| Crystal | Symmetry | Case | Theory | Result |
|---|---|---|---|---|
| CsCl-type InY | - | using the MgY cell parameters | r²SCAN | electronic DOS in a window of about ±0.2 eV centered on the Fermi energy 0.530 states/eV per atom; Fermi velocity averaged over the Fermi surface 5.036 10⁵ m/s |
| ordered NiS0.5Se0.5 | R-3m | - | GGA-PBEsol | electronic DOS in a window of about ±0.2 eV centered on the Fermi energy 0.639 states/eV per atom; Fermi velocity averaged over the Fermi surface 4.949 10⁵ m/s; GH 44.23 GPa; Hill-averaged Young's modulus 120.5 GPa; C11 208.3 GPa; C12 113.8 GPa |